DFT results

Crystal, Space group, Theory, Remark, Excess enthalpy over a mechanical mixture of I4/mmm Cs2In3 and I4/mmm K2In3 [meV/atom]
Cs3KIn6, I-4m2, PET-OMat-S (machine-learned potential), doubtful: the cell and its end members may not have kept one structure, 1.538
CsK3In6, I4mm, LDA, doubtful: it includes the strain energy of another functional's geometry, 7.624